Calculated properties

With PBE, we obtain for HfReS2Te2 (Imm2) (+1% biaxial strain in the (001) plane) a volume of 25.3 Å³/atom.